Q: What does PBEsol give for CdZn<sub>3</sub>S<sub>2</sub>Te<sub>2</sub> [No. 38] (Imm2 order)?
A: The energy relative to the Cmm2 order is 3.116 meV/atom.

Q: What does rev-vdW-DF2 give for In2Al2P3Sb [Amm2] (Imm2 order)?
A: The energy relative to the Cmm2 order is 8.865 meV/atom.